First-principles data

r2SCAN+rVV10 run on a shorted capacitor of wurtzite Zn0.67Mg0.33O (0001) between C-ended TiC(111) electrodes, 8 cation planes thick, ordered alloy with zigzag chains of the rarer cation, rock-salt TiC strained to fit the film, single domain, at the interface that the polarization points toward (remark: not checked against measurements; the electrode is strained by up to 6.1%; an electrode reconstructed; an interface reacted; the film reconstructed here) finished: interplanar distance from the film's interfacial cation layer to the nearest electrode plane = 0.72 Å, intralayer buckling of the electrode's 1st layer = 2.13 Å, areal Bader charge density of the nearer half of the electrode = 2.20 e/nm², ⟨q_Bader⟩ of the film's outermost O atoms = -1.39 e, height of the film's outermost O atom relative to its last cation plane = 2.02 Å
r2SCAN+rVV10 run on (0001)-oriented wurtzite Al0.67Sc0.33N between shorted (110)-oriented molybdenum electrodes, 8 cation planes thick, ordered alloy with zigzag chains of the rarer cation, bcc Mo strained to fit the film, single domain, with Ti in place of the metal of the electrode's first plane at its top interface, polarized toward the top interface, at the interface that the polarization points toward (remark: not checked against measurements; an interface reacted) finished: interplanar distance from the film's interfacial cation layer to the nearest electrode plane = 2.50 Å, intralayer buckling of the electrode's 1st layer = 0.75 Å, areal Bader charge density of the nearer half of the electrode = 4.58 e/nm², ⟨q_Bader⟩ of the film's outermost N atoms = -2.12 e, height of the film's outermost N atom relative to its last cation plane = 2.39 Å
r2SCAN+rVV10 run on orthorhombic (Pca2_1) ZrO2(001) ferroelectric capacitor with Mo(110) electrodes at zero bias, 8 cation planes thick, bcc Mo strained to fit the film, abrupt single-domain model, polarization counted from cubic fluorite, with 1/2 N added for each outermost cation at its top interface, polarized toward the top interface, at the interface that the polarization points toward (remark: not checked against measurements; the film reconstructed here) finished: interplanar distance from the film's interfacial cation layer to the nearest electrode plane = 2.71 Å, intralayer buckling of the electrode's 1st layer = 0.29 Å, areal Bader charge density of the nearer half of the electrode = 5.08 e/nm², ⟨q_Bader⟩ of the film's outermost N atoms = -1.43 e, ⟨q_Bader⟩ of the film's outermost O atoms = -1.27 e, height of the film's outermost N atom relative to its last cation plane = 1.50 Å
r2SCAN+rVV10 run on orthorhombic (Pca2_1) ZrO2(001) ferroelectric capacitor with W(110) electrodes at zero bias, 8 cation planes thick, bcc W strained to fit the film, abrupt single-domain model, polarization counted from cubic fluorite, with 1/2 H added for each outermost cation at its top interface, polarized away from the top interface, at the interface that the polarization points toward (remark: not checked against measurements) finished: interplanar distance from the film's interfacial cation layer to the nearest electrode plane = 2.56 Å, intralayer buckling of the electrode's 1st layer = 0.34 Å, areal Bader charge density of the nearer half of the electrode = 0.02 e/nm², ⟨q_Bader⟩ of the film's outermost O atoms = -1.26 e, height of the film's outermost O atom relative to its last cation plane = 0.93 Å
r2SCAN+rVV10 run on a shorted capacitor of wurtzite Al0.67Sc0.33N (0001) between Ti-ended TiN(111) electrodes, 8 cation planes thick, ordered alloy with zigzag chains of the rarer cation, rock-salt TiN strained to fit the film, single domain, with Al in place of the metal of the electrode's first plane at its top interface, polarized away from the top interface, at the interface that the polarization points away from (remark: not checked against measurements; the electrode is strained by up to 5.6%; an interface reacted) finished: interplanar distance from the film's interfacial cation layer to the nearest electrode plane = 2.35 Å, intralayer buckling of the electrode's 1st layer = 0.14 Å, areal Bader charge density of the nearer half of the electrode = 16.32 e/nm², ⟨q_Bader⟩ of the film's outermost N atoms = -2.26 e, height of the film's outermost N atom relative to its last cation plane = 1.27 Å
r2SCAN+rVV10 run on (0001)-oriented wurtzite ZnO between shorted (111)-oriented copper electrodes, 8 cation planes thick, fcc Cu strained to fit the film, abrupt single-domain model, at the interface that the polarization points away from (remark: not checked against measurements) finished: interplanar distance from the film's interfacial cation layer to the nearest electrode plane = 2.65 Å, intralayer buckling of the electrode's 1st layer = 0.23 Å, areal Bader charge density of the nearer half of the electrode = 3.14 e/nm², ⟨q_Bader⟩ of the film's outermost O atoms = -1.22 e, height of the film's outermost O atom relative to its last cation plane = 0.70 Å
r2SCAN+rVV10 run on (0001)-oriented wurtzite Al0.86Sc0.14N between shorted (111)-oriented iridium electrodes, 8 cation layers, chemically ordered alloy with zigzag chains of the minority cation, face-centered cubic Ir strained to fit the film, sharp single-domain model, interface from which the polarization points away (remark: not checked against measurements) finished: interplanar distance from the film's interfacial cation layer to the nearest electrode plane = 2.61 Å, intralayer buckling of the electrode's 1st layer = 0.30 Å, areal Bader charge density of the nearer half of the electrode = 1.62 e/nm², ⟨q_Bader⟩ of the film's outermost N atoms = -1.94 e, height of the film's outermost N atom relative to its last cation plane = 0.54 Å
r2SCAN+rVV10 run on orthorhombic (Pca2_1) Hf0.5Zr0.5O2(001) ferroelectric capacitor with Pd(110) electrodes at zero bias, 8 cation planes, ordered alloy, fcc Pd strained to fit the film, single-domain abrupt model, P vs cubic fluorite, at the interface the polarization faces (remark: not checked against measurements; an electrode reconstructed) finished: interplanar distance from the film's interfacial cation layer to the nearest electrode plane = 2.28 Å, intralayer buckling of the electrode's 1st layer = 0.73 Å, areal Bader charge density of the nearer half of the electrode = -2.12 e/nm², ⟨q_Bader⟩ of the film's outermost O atoms = -1.23 e, height of the film's outermost O atom relative to its last cation plane = 0.64 Å
r2SCAN+rVV10 run on a shorted capacitor of tetragonal (P4mm) PbZr0.5Ti0.5O3 (001) between VN(001) electrodes, 17 cation planes thick, ending in PbO, ordered alloy, rock-salt VN strained to fit the film, abrupt single-domain model, at the interface that the polarization points toward (remark: not checked against measurements) finished: interplanar distance from the film's interfacial cation layer to the nearest electrode plane = 2.71 Å, intralayer buckling of the electrode's 1st layer = 0.29 Å, areal Bader charge density of the nearer half of the electrode = -0.84 e/nm², ⟨q_Bader⟩ of the film's outermost O atoms = -1.22 e, height of the film's outermost O atom relative to its last cation plane = -0.20 Å
r2SCAN+rVV10 run on orthorhombic (Pca2_1) ZrO2(111) ferroelectric capacitor with Ru(0001) electrodes at zero bias, 6 cation planes thick, hcp Ru strained to fit the film, abrupt single-domain model, polarization counted from cubic fluorite, with 1/2 H added for each outermost cation at its top interface, polarized toward the top interface, at the interface that the polarization points toward (remark: not checked against measurements) finished: interplanar distance from the film's interfacial cation layer to the nearest electrode plane = 2.90 Å, intralayer buckling of the electrode's 1st layer = 0.12 Å, areal Bader charge density of the nearer half of the electrode = 0.68 e/nm², ⟨q_Bader⟩ of the film's outermost H atoms = -0.41 e, ⟨q_Bader⟩ of the film's outermost O atoms = -1.28 e, height of the film's outermost H atom relative to its last cation plane = 1.34 Å
r2SCAN+rVV10 run on short-circuited bottom SrRuO3(001) (SrO-terminated) / tetragonal P4mm BaTiO3(001) / top Ir(001) capacitor, 17 cation planes thick, ending in TiO2, cubic perovskite SrRuO3 and fcc Ir strained to fit the film, abrupt single-domain model, polarized away from the top interface, reached by spontaneous reversal from the opposite polarity, at the interface that the polarization points away from (remark: not checked against measurements) finished: interplanar distance from the film's interfacial cation layer to the nearest electrode plane = 2.08 Å, intralayer buckling of the electrode's 1st layer = 0.01 Å, areal Bader charge density of the nearer half of the electrode = 0.90 e/nm², ⟨q_Bader⟩ of the film's outermost O atoms = -1.14 e, height of the film's outermost O atom relative to its last cation plane = 0.04 Å
r2SCAN+rVV10 run on HfN(110)/Pca2_1-Hf0.5Zr0.5O2(001)/HfN(110) heterostructure under short-circuit boundary conditions, 8 cation planes thick, ordered alloy, rock-salt HfN strained to fit the film, abrupt single-domain model, polarization counted from cubic fluorite, at the interface that the polarization points toward (remark: not checked against measurements; the electrode is strained by up to 5.1%; the film reconstructed here) finished: interplanar distance from the film's interfacial cation layer to the nearest electrode plane = 2.38 Å, intralayer buckling of the electrode's 1st layer = 0.54 Å, areal Bader charge density of the nearer half of the electrode = 1.63 e/nm², ⟨q_Bader⟩ of the film's outermost O atoms = -1.35 e, height of the film's outermost O atom relative to its last cation plane = 0.99 Å
r2SCAN+rVV10 run on hexagonal wurtzite Al0.86Sc0.14N(0001) slab between the Ta-terminated (111) surfaces of two TaN electrodes shorted together, 8 cation layers thick, ordered alloy with zigzag minority-cation chains, rock-salt TaN strained to match the film, abrupt single-domain model, interface with the polarization pointing away from it (remark: not checked against measurements; an electrode reconstructed) finished: interplanar distance from the film's interfacial cation layer to the nearest electrode plane = 2.65 Å, intralayer buckling of the electrode's 1st layer = 0.23 Å, areal Bader charge density of the nearer half of the electrode = 3.31 e/nm², ⟨q_Bader⟩ of the film's outermost N atoms = -2.14 e, height of the film's outermost N atom relative to its last cation plane = 0.56 Å
r2SCAN+rVV10 run on wurtzite-type ZnO(0001) layer contacted on both sides by grounded NiAl(110) electrodes, 8 cation planes thick, CsCl-type NiAl strained to fit the film, abrupt single-domain model, at the interface that the polarization points toward (remark: not checked against measurements) finished: interplanar distance from the film's interfacial cation layer to the nearest electrode plane = 2.34 Å, intralayer buckling of the electrode's 1st layer = 0.23 Å, areal Bader charge density of the nearer half of the electrode = -0.66 e/nm², ⟨q_Bader⟩ of the film's outermost O atoms = -1.25 e, height of the film's outermost O atom relative to its last cation plane = -0.69 Å
r2SCAN+rVV10 run on (0001)-oriented wurtzite ZnO between shorted (110)-oriented molybdenum electrodes, 8 cation planes thick, bcc Mo strained to fit the film, single domain, at the interface that the polarization points toward (remark: not checked against measurements; an interface reacted; the film reconstructed here) finished: interplanar distance from the film's interfacial cation layer to the nearest electrode plane = 2.34 Å, intralayer buckling of the electrode's 1st layer = 0.10 Å, areal Bader charge density of the nearer half of the electrode = 4.12 e/nm², ⟨q_Bader⟩ of the film's outermost O atoms = -1.20 e, height of the film's outermost O atom relative to its last cation plane = 1.15 Å
r2SCAN+rVV10 run on short-circuited TiN(111)/Hf0.5Zr0.5O2(001)/TiN(111) capacitor with a polar Pca2_1 film and Ti-terminated electrodes, 8 cation planes thick, ordered alloy, rock-salt TiN strained to fit the film, abrupt single-domain model, polarization counted from cubic fluorite, with V in place of all the outermost cations and 1/2 O added for each outermost cation at its top interface, polarized away from the top interface, at the interface that the polarization points away from (remark: not checked against measurements; some inner layers became distorted; the film reconstructed here) finished: interplanar distance from the film's interfacial cation layer to the nearest electrode plane = 2.55 Å, intralayer buckling of the electrode's 1st layer = 0.18 Å, areal Bader charge density of the nearer half of the electrode = 10.67 e/nm², ⟨q_Bader⟩ of the film's outermost O atoms = -1.32 e, height of the film's outermost O atom relative to its last cation plane = 1.50 Å
r2SCAN+rVV10 run on orthorhombic (Pca2_1) Hf0.5Zr0.5O2(001) ferroelectric capacitor with Mo(110) electrodes at zero bias, 8 cation planes thick, ordered alloy, bcc Mo strained to fit the film, abrupt single-domain model, polarization counted from cubic fluorite, with Sr in place of all the outermost cations and 1 O removed for each outermost cation at its top interface, polarized toward the top interface, at the interface that the polarization points away from (remark: not checked against measurements; the film became distorted at an interface) finished: interplanar distance from the film's interfacial cation layer to the nearest electrode plane = 2.82 Å, intralayer buckling of the electrode's 1st layer = 0.26 Å, areal Bader charge density of the nearer half of the electrode = 3.34 e/nm², ⟨q_Bader⟩ of the film's outermost O atoms = -1.24 e, height of the film's outermost O atom relative to its last cation plane = 1.51 Å
r2SCAN+rVV10 run on (0001)-oriented wurtzite AlN between shorted (111)-oriented niobium electrodes, 8 cation planes thick, bcc Nb strained to fit the film, abrupt single-domain model, at the interface that the polarization points away from (remark: not checked against measurements; an electrode reconstructed) finished: interplanar distance from the film's interfacial cation layer to the nearest electrode plane = 2.39 Å, intralayer buckling of the electrode's 1st layer = 0.27 Å, areal Bader charge density of the nearer half of the electrode = 4.87 e/nm², ⟨q_Bader⟩ of the film's outermost N atoms = -2.23 e, height of the film's outermost N atom relative to its last cation plane = 0.67 Å
r2SCAN+rVV10 run on tetragonal (P4mm) PbZr0.5Ti0.5O3(001) sandwiched between short-circuited Pd(001) electrodes, 16 cation planes thick, ending in (Zr,Ti)O2 below and PbO above, ordered alloy, fcc Pd strained to fit the film, single domain, polarized toward the top interface, at the interface that the polarization points away from (remark: not checked against measurements) finished: interplanar distance from the film's interfacial cation layer to the nearest electrode plane = 2.41 Å, intralayer buckling of the electrode's 1st layer = 0.00 Å, areal Bader charge density of the nearer half of the electrode = 1.74 e/nm², ⟨q_Bader⟩ of the film's outermost O atoms = -1.15 e, height of the film's outermost O atom relative to its last cation plane = 0.35 Å